Calculated properties

compound  case  theory  remark  initial-state O 1s binding energy relative to the average for oxygen in the defect-free film [eV]  O 1s binding energy shift in the initial-state approximation, relative to the same atom without the defect [eV]
amorphous Ga-Zn-O with Ga:Zn = 2:1  O atom (bonded to 2 Ga and 1 Zn; 3.54 Å from the defect) at interstitial H (charge +1; as a hydroxyl; nearest metals Ga at 2.4 Å, Zn at 2.5 Å, Zn at 2.6 Å, Ga at 2.7 Å and Ga at 3.0 Å)  r²SCAN  not checked against measurements; a learned potential made the glass; includes a lasting rearrangement of the glass; without the cell's charged background, about 0.2 eV higher per unit of positive charge; with the core hole its sign may differ  -0.90  -0.80